At the r2SCAN+rVV10 level, the reaction O-H* + Al(OiPr)3 → O-Al(OiPr)2* + iPrOH (first ligand exchange) on (101) surface of α-cristobalite SiO2 with 4.9 Q³ silanols per nm² (simulation box cross-sectional area: 1.63 nm2) shows a top of the slab's occupied states referenced to vacuum after the step once any gaseous product has left of -6.69 eV, a post-reaction slab LUMO (vs. vacuum, any volatile product removed) of -1.33 eV and a shift in the cell's dipole toward the vacuum after the step and purge of any gaseous product, referenced to the pre-step surface of 0.29 e Å. At the RPBE level, an isolated Zn adatom at the B-type step (triangular microfacet) on Ir(111) (remark: the same calculation in r2SCAN+rVV10 missed its lab check on barriers) shows a diffusion barrier for hops on the terrace above the step of 0.119 eV, an activation energy for adatom hopping along the foot of the step of 0.218 eV, a step-descent barrier by hopping, from the upper step edge of 0.143 eV and an excess energy of the hop-down transition state over the terrace-hop transition state of -0.050 eV. At the r2SCAN+rVV10 level, the reaction B(C2H5)3(g) + NH2* → NH(B(C2H5)2)* + C2H6(g) (exchange with a surface group; the two bonds swap partners) at a surface Al atom on AlN(0001) with H covering the rest of the surface (H on three top atoms in four, a neighbouring Al bears H, 1.00 nm² cell) (remark: not checked against measurements; the surface rearranged as it relaxed) shows a reaction energy with reactants and products at infinite separation of -1.42 eV, a relative energy of the adsorbed product state before desorption (separated reactants = 0) of -1.60 eV and a volatile by-product desorption energy of 0.18 eV. According to r2SCAN+rVV10, one He atom in x = 1.5 composition of a-SiOₓ modeled by Si44O66 (most favorable site in one cell, center to nearest glass atom 3.01 Å before insertion, shortest contact after insertion 3.02 Å for He–O, no thermal motion) (remark: the glass is a bond-switching model) has a Bader topological charge of He of -0.01 e, a Δr_max of the host atoms of 0.02 Å and a distortion energy of the glass matrix of 0.00 eV. At the r2SCAN on HSE06 geometries level, nickel incorporated on the silicon sublattice (Ni_Si) in zinc-blende SiGe (F-43m, cubic) (an ordered alloy, charge -2, spin 1, about C3v symmetry, nucleus: Ni with 4 Ge at 2.33 Å, part of the defect and with the most spin) (remark: transition-metal guests' couplings missed their lab check; much of the isotropic part may be the PAW potential's error; the orbital term is left out, and may be large) shows a ⁶¹Ni isotropic hyperfine coupling constant a_iso of 13.7 MHz. According to r2SCAN ΔSCF on r2SCAN+rVV10 geometries, an S atom (bonded to H and C, and to Ti of the surface) of intact adsorbed MeSH on hydroxylated (001) face of anatase-phase TiO2 bearing 4.7 terminal OH groups per square nanometer (surface coverage 0.78 nm⁻²) (remark: not checked against measurements; the real surface's full reconstruction is left out) has a core-level S 2p3/2 binding-energy shift (relative to S bonded to H and C in gaseous MeSH) of -0.23 eV, an initial-state part of the S 2p3/2 shift (relative to S bonded to H and C in gaseous MeSH) of 1.54 eV and a final-state (screening) part of the S 2p3/2 shift (relative to S bonded to H and C in gaseous MeSH) of -1.77 eV. At the optB86b-vdW on r2SCAN geometries level, Be migration by the vacancy mechanism in Cu (Fm-3m) (on Cu's site, paired with a vacancy of Cu) (remark: the same calculation in r2SCAN missed its lab check on differences between solutes) shows a Q with thermal equilibrium vacancies of 1.68 eV and an E_a for diffusion at constant c_v of 0.54 eV. At the r2SCAN level, cobalt incorporated on the gallium sublattice (Co_Ga) in α-Ga2O3 shows a d_min(Co–O), q = +2 of 1.82 Å, a displacement of Co from the lattice site in charge state +2 of 0.14 Å, a d_min(Co–O), q = +1 of 1.87 Å, a displacement of Co from the lattice site in charge state +1 of 0.16 Å, a d_min(Co–O), q = 0 of 1.94 Å and a displacement of Co from the lattice site in charge state 0 of 0.14 Å.